Calculated properties

Calculations on interstitial N in alpha-Al2O3 (R-3c) (net spin 0 μB at charge +3 and 1 μB at charge +2) with HISS (remark: the same atoms are lower as another defect; the carrier changes its orbital on the way; such barriers missed their lab check, and real ones can be far lower) yield a ΔE_b for hole capture, q = +2 (classical, from potential energy curves along the configuration coordinate) of 0.17 eV.
With harmonic transition-state theory on rev-vdW-DF2, we obtain for the reaction MoCp(NO)* → Mo(Cp)* + NO* on Mo(110) (remark: this method missed its lab check on barriers; an adsorbate's ring lies on the surface, and has nearly left its metal; only an estimate, as no saddle converged) a log10 k_b (s⁻¹ per site, unit coverages) at 300 °C of 5.5.
With r2SCAN+rVV10, we obtain for the band of the bend of SiH bonded to three Si (2 modes per cell) at the reacting site after the step Si-H* + MoO2Cl2 → Si-MoO2Cl* + HCl on H-passivated Si(100)-2×1 surface made up of H–Si–Si–H dimers (1.2 nm² cell) (remark: not checked against measurements; the product may have lower forms) an infrared intensity I_⊥ (per cell, field perpendicular to the surface plane) of 0.2 km/mol.
Calculations on InAs (F-43m) with Hg on 1.56% of the In sites (2.8×10²⁰ cm⁻³) (periodic array of neutral dopants, at the undoped r2SCAN+rVV10 lattice, no spin-orbit coupling) with LAK on r2SCAN geometries (remark: the same calculation in HSE06 missed its lab check) yield a computed doping-induced band gap change between the host-like band edges of -0.062 eV.
Calculations on a single Hf adatom on TiN(111), with a full layer of NH in the places of the next N with r2SCAN+rVV10 (remark: this method missed its lab check on barriers; the adatom is metastable, as it's lower once it enters or rearranges the surface; it has partly or wholly broken a bond of the surface; an idealized termination) yield an E_d (hopping, easiest direction) of 1.554 eV.
Calculations on the reaction Ir(C2H4)2(Cp)* → Ir(C2H4)(Cp)* + C2H4* on Ir(211) precovered with 4.4 CO per nm² (1.82 nm² cell) with rev-vdW-DF2 (remark: this method missed its lab check on clean surfaces' barriers; the barrier may be far too high, as the path may not begin at the reactant's lowest pose; any barrier to entering the layer is left out) yield an E_TS − E(gas-phase reactant) of -2.73 eV.
Calculations on the reaction Ni(iPr-dad)2* → Ni(CH3CH(CH3)NCHCHNC(CH3)CH3)(iPr-dad)* + H* on Ni/Si-terminated NiSi(111) precovered with 0.6 iPr-dad per nm² (1.54 nm² cell, iPr-dad: 1,4-diisopropyl-1,4-diazabutadiene) with harmonic transition-state theory on RPBE//rev-vdW-DF2 (remark: the layer rearranges into a higher form than its reference, and a lower one may exist; may be too fast, as any rise to the separated fragments isn't counted; the reactant is unbound in this method, so this means little) yield a base-10 logarithm of the forward reaction rate constant in s⁻¹ at 200 °C of 13.0, a base-10 logarithm of the forward reaction rate constant in s⁻¹ at 300 °C of 13.1 and a base-10 logarithm of the forward reaction rate constant in s⁻¹ at 400 °C of 13.1.
Calculations on H2(ad) → 2 H(ad) on Rh(211) (EtCp precoverage: 2.2 nm⁻²) (1.78 nm² cell) with RPBE//rev-vdW-DF2 (remark: the layer rearranges into a higher form than its reference, and a lower one may exist; the search may have missed a lower arrangement of the layer; it binds differently on the clean surface; the clean surface's cell may differ in width) yield a change in transition-state energy from the clean surface, with both energies relative to the gas of 0.66 eV.
With r²SCAN, we obtain for a vacancy–aluminum defect pair (V_O–Al_Si) in hafnon (HfSiO4) (in its lowest form at each charge) (remark: the pair may not be bound; not checked against measurements) a (0/-1) charge transition level above the VBM of 3.36 eV, a pressure derivative of the (0/-1) level position above the valence-band maximum of -4 meV/GPa and a pressure coefficient of E_C − ε(0/-1) of 29 meV/GPa.
With G0W0@ωB97X-D3(BJ)//ωB97X-D3(BJ), we obtain for gaseous CuCl(PF3) (name: chloro(trifluorophosphine)copper) (remark: not checked against measurements) a negative of the energy of occupied level 1 relative to vacuum, counted from the highest, degenerate levels grouped of 10.1 eV, a negative of the energy of occupied level 2 relative to vacuum, counted from the highest, degenerate levels grouped of 10.5 eV, a negative of the energy of occupied level 3 relative to vacuum, counted from the highest, degenerate levels grouped of 11.5 eV, a negative of the energy of occupied level 4 relative to vacuum, counted from the highest, degenerate levels grouped of 11.9 eV, a negative of the energy of occupied level 5 relative to vacuum, counted from the highest, degenerate levels grouped of 12.0 eV and a negative of the energy of occupied level 6 relative to vacuum, counted from the highest, degenerate levels grouped of 15.1 eV.
Calculations on gaseous OsBr (name: osmium monobromide) with binary-encounter-Bethe (BEB) theory on G0W0 levels//ωB97X-D3(BJ) (remark: not checked against measurements) yield a total ionization cross section at an incident electron energy of 50 eV of 12.0 Å², a total ionization cross section at an incident electron energy of 70 eV of 12.1 Å², a total ionization cross section at an incident electron energy of 100 eV of 11.3 Å², a total ionization cross section at an incident electron energy of 200 eV of 8.62 Å², a total ionization cross section at an incident electron energy of 500 eV of 4.92 Å² and a total ionization cross section at an incident electron energy of 1000 eV of 2.95 Å².
With PBEsol at r2SCAN's lattice, we obtain for a nitrogen–fluorine defect pair (N_O–F_O) in rutile SnO2 (No. 136) (charge 0, C2v symmetry, local vibrational mode: the 3rd highest of 3, in a phonon gap) (remark: its lab check passed, but had no case like this) a mode frequency (harmonic) of 414 cm-1.
With RPBE on r2SCAN geometries, we obtain for an additional sodium atom in the amorphous Ni50Zr50 matrix (relaxed from the largest voids, mean over sites) (remark: the same calculation in r2SCAN missed its lab check; a learned potential made the glass; other atoms move most in some hops; single hops understate the barrier to diffusion) an activation energy of the lowest-barrier elementary jump of 0.95 eV.
Calculations on an ordered monolayer of the thiol C11H22S (R-SH → RS* + ½ H2, R = undec-10-enyl) on bare Ta(110) (4.35 molecules per nm², 1 per cell) with BEEF-vdW on rev-vdW-DF2 geometries (remark: this kind of calculation missed its lab check; such changes were mostly too negative) yield a Φ_coated − Φ_uncoated of -2.00 eV.
With DD-RSH-CAM, we obtain for a ruthenium dopant on a germanium site (Ru_Ge) in cristobalite-like GeSe2 (No. 122) (remark: less sure for a partly filled d or f shell) a (+1/0) charge transition level above the VBM of 0.62 eV and a (+1/0) charge transition level below the CBM of 2.23 eV.
With harmonic transition-state theory on rev-vdW-DF2, we obtain for (CH3)3CNH2* dissociation to CH3C(CH2)(CH3)NH2* and H* on Ru(0001) with 1.9 preadsorbed methylcyclopentadienyl groups per nm² (1.59 nm² cell) (remark: this method missed its lab check on clean surfaces' barriers; any barrier to entering the layer is left out; may be too fast, as any rise to the separated fragments isn't counted) a log10(reaction probability per collision from the gas) at 300 °C, site blocking by the layer ignored of -0.6.
With r2SCAN+rVV10, we obtain for Li and Zr co-doped wurtzite GaN (8.33% and 16.7% of cation sites, respectively) (stress-free, one quasi-random Ga36Zr8Li4N48 cell) (remark: not checked against measurements) a lattice constant a of 3.266 Å and a unit-cell dimension along the c axis of 5.178 Å.
With HSE06 ΔSCF on r2SCAN+rVV10 geometries, we obtain for a C atom (bonded to H, 2 C and Ru, and to Hf of the surface) of intact adsorbed Ru(EtCp)2 on a-HfO2 (6.7 F/nm²) (coverage 0.84 per nm²) (remark: not checked against measurements; one small patch, and a learned potential made the glass; the surface is metastable, as it has a lower form) a core-level C 1s binding-energy shift (relative to C bonded to H, 2 C and Ru in gaseous Ru(EtCp)2, 1.43, 1.43 and 2.18 Å from its heavy neighbours) of 0.38 eV.
Calculations on Be on Ag's site in Ag (Fm-3m) with GGA-PBEsol (remark: this method missed its lab check) yield a principal value of the isotropic elastic dipole tensor, P (positive = expansive) of -4.6 eV.
Calculations on the reaction O-SiH(NMe2)2* + H2O → O-Si(NMe2)2(OH)* + H2 (co-reactant's ligand exchange; following O-H* + SiH(NMe2)3 → O-SiH(NMe2)2* + HNMe2; the grafted Si is bonded to one O of the surface) on hydroxylated α-cristobalite SiO2(101) (single silanols, 4.9 OH/nm²) (1.63 nm² cell) with r2SCAN+rVV10 yield a length of the newly formed Si–O bond in the product of 1.65 Å and a length of the newly formed H–O bond in the product of 0.98 Å.
With r2SCAN with half a core hole, we obtain for an O atom (neighbours Ga at 1.98 Å (which has 4 O), In at 2.15 Å (5 O), In at 2.22 Å (5 O), In at 2.27 Å (5 O); 2.7 Å from the defect) at an O vacancy (charge 0; the missing O was bonded to 4 In; nearest metals In at 1.5 Å, In at 2.2 Å, In at 2.2 Å, In at 2.5 Å and In at 3.7 Å) in amorphous In-Ga oxide (In:Ga = 3:1) (1 eV broadening, energy scale calibrated to ZnO's measured peak) (remark: such values missed their lab check; a learned potential made the glass) an onset energy of the oxygen K-edge NEXAFS spectrum at the 0.25 Mb level of 531.09 eV, a normalized first moment of the O K-edge XAS spectrum over 528–548 eV of 538.32 eV, an oxygen K-edge absorption peak energy (1st of 2 peaks) of 533.4 eV and a photon energy of O K-edge absorption peak 2 of 2 of 538.2 eV.
With r2SCAN-D4//ωB97X-D3(BJ), we obtain for the gas-phase oxidative addition Ir(C2H4)(acac) + SiH2Cl2 ⟶ Ir(SiH2Cl)(C2H4)Cl(acac) (acac: acetylacetonate) (remark: the same calculation in ωB97M-V missed its lab check on transition metals' reaction enthalpies) an enthalpy of reaction at 298 K of -200.6 kJ/mol.
Calculations on an H atom (of a hydroxyl; nearest O at 0.981 and 2.02 Å; its O has Zn at 2.02 Å (which has 5 O), In at 2.19 Å (6 O), In at 2.56 Å (5 O); H at 2.29 Å) at two interstitial H from a split H2 (charge 0; as one H on metal and a hydroxyl; the metals nearest to either H are In at 1.7 Å, Zn at 2.5 Å, Ga at 2.6 Å, In at 2.6 Å and Ga at 3.0 Å) in amorphous In-Ga-Zn oxide (In:Ga:Zn = 2:1:1) with HSE06 on r2SCAN geometries (remark: such values missed their lab check, which had only other elements; a learned potential made the glass; the structure isn't a minimum in HSE06) yield a ²H NMR quadrupolar coupling parameter C_Q of 0.251 MHz and an asymmetry parameter η of the electric field gradient tensor of 0.06.
With r2SCAN+rVV10, we obtain for an adsorbed Pt monomer on compressively strained Co(0001) (1.5%, biaxial) (remark: this method missed its lab check on metal adatoms) an energy of adsorption from the free atom (negative for stable adsorption) of -5.305 eV.
With harmonic transition-state theory on r2SCAN+rVV10//rev-vdW-DF2, we obtain for Al(CH3)Cl2_ads → Al(CH3)Cl_ads + Cl_ads on aluminum-terminated NiAl(100) (remark: the same calculation in rev-vdW-DF2 missed its lab check on barriers) a base-10 logarithm of the forward reaction rate constant in s⁻¹ at 200 °C of 9.8, a base-10 logarithm of the forward reaction rate constant in s⁻¹ at 300 °C of 10.4, a base-10 logarithm of the forward reaction rate constant in s⁻¹ at 400 °C of 10.8, a log10 k_b (s⁻¹ per site, unit coverages) at 300 °C of 10.5 and a log10 of the reaction probability per gas-surface collision at 300 °C of 0.0.
Calculations on an O atom (bonded to 1 In and 2 Ga; 3.00 Å from the defect) at an O vacancy holding one H (charge -1; as H on metal; the missing O was bonded to 1 In, 1 Ga and 1 Zn; nearest metals Ga at 1.6 Å, In at 1.9 Å, Zn at 1.9 Å, Ga at 3.2 Å and In at 3.5 Å) in amorphous phase of InGaZnO4 (3 K/ps quench) with r²SCAN (remark: such values missed their lab check; a learned potential made the glass; metals trap two of the electrons, and in HSE06 such forms are almost never as stable as charge +1; includes a lasting rearrangement of the glass) yield a ¹⁷O quadrupolar coupling constant C_Q of 5.42 MHz and an asymmetry parameter η of the electric field gradient tensor of 0.79.
Calculations on Ge on Y's site next to Si on Y's site in cubic Y2O3 (Ia-3) (charge -2, C1 symmetry, local vibrational mode: the 3rd highest of 3, mainly a stretch of O-Si) with r²SCAN (remark: its lab check passed, but had no case like this) yield a Δω_harm (²⁸Si→³⁰Si at defect Si) of -4.7 cm-1 and a ¹⁶O → ¹⁸O isotope shift of the harmonic frequency for an O atom 1.70 Å from the defect Si atom of -18.6 cm-1.
Calculations on the cleavage of adsorbed SiICH3 into adsorbed SiCH3 and one I adatom on the Si-terminated (021) face of TiSi2 in the C49 structure (lattice constants ordered a < c < b) with RPBE//rev-vdW-DF2 (remark: only an estimate, as no saddle converged) yield an activation energy (E_a) relative to the adsorbed reactant state of 0.40 eV.
With HSE06, we obtain for a phosphorus–phosphorus defect pair (P_Si–P_Si) in zircon (ZrSiO4) (charge +1, spin 1/2, about Cs symmetry, nucleus: Si with 4 O at 1.61 to 1.63 Å, 3.65 Å from the atom with the most spin, mean of 2 alike) (remark: this charge is never the stable one; the isotropic part lacks core polarization) a ²⁹Si A-tensor principal component of least magnitude of 0.04 MHz, a ²⁹Si hyperfine parameter A_2 (principal values ordered by magnitude) of 0.84 MHz and a ²⁹Si HF tensor principal value A_ii (largest in magnitude) of -1.19 MHz.
With ωB97M-V//ωB97X-D3(BJ), we obtain for gas-phase ligand exchange between SiH2ClCH3 and SiH4 to form SiH3Cl and SiH3CH3 (remark: not checked against measurements) a 298 K activation enthalpy for the singlet channel measured from the separated-reactant asymptote of 267.2 kJ/mol.
Calculations on the transition state of the gas-phase oxidative addition Ru(Me-amd)2(CO) + N2H4 → Ru(Me-amd)2(NH2)2(CO) (singlet path; Me-amd: N,N'-dimethylacetamidinate) with ωB97X-D3(BJ) (remark: spin-contaminated) yield an interatomic distance of the N–N bond undergoing cleavage of 1.97 Å, a Mayer bond-order index for the dissociating N-N bond of 0.53, a d(Ru-N), shorter forming bond of 2.14 Å, a MBO of the shorter forming Ru···N bond at the TS of 0.56, a Ru-N bond distance, longer forming bond of 2.41 Å and a Mayer bond order of the longer nascent Ru–N bond of 0.45.
Calculations on the O2 interstitial in amorphous Ga-Zn oxide with a cation ratio of Ga:Zn = 1:1 (mean over sites beside voids) with r2SCAN + transition-state theory (remark: a learned potential made the glass; not checked against measurements; it may sooner change its charge at most sites; a lower hop is often missed; one hop doesn't show how mobile it is) yield a log10 of the hop frequency (s⁻¹) of O2 over its lowest migration barrier at 100 °C, q = 0 of -4.2, a log10 of the hop frequency (s⁻¹) of O2 over its lowest migration barrier at 250 °C, q = 0 of 0.4 and a log10 of the hop frequency (s⁻¹) of O2 over its lowest migration barrier at 400 °C, q = 0 of 3.0.